Calculated properties

According to r2SCAN on HSE06 geometries, substitutional tin complexed with substitutional gold in diamond cubic Si (defect charge +1, total spin 1, approximate point group C3v) (remark: the ground state is unsure) has a sum of Au atomic spin populations of 0.29 electrons, a sum of Si atomic spin populations of 1.70 electrons and a sum of Sn atomic spin populations of 0.01 electrons.